r2SCAN gives a (100) slab of LaPdIn₅ (space group P4/mmm) (LaPdIn₂ termination above 3 In) an E_vac − EF of 3.60 eV.